First-principles data

We ran r2SCAN+rVV10 shifted to the HSE06 gap on C$_{16}$H$_{18}$NO$_3$P (space group P$\bar{1}$) and found that its n at 589 nm along the indicatrix axis 38° from the crystallographic c axis is 1.56, its index of refraction at 45° to the b-axis for a wavelength of 589 nm is 1.85 and its principal refractive index at 589 nm (45° from a) is 1.87.